monoclinic HfO2 (space group P21/c), Zr on Hf's site next to interstitial H, net spin 1 μB at charge 0 and 0 μB at charge -1, in a metastable form at charge -1 | HISS (remark: one charge is never the lowest (negative U); a lower electronic state was found; such values missed their lab check) | vertical photoionization energy (electron release from charge -1): 1.12 eV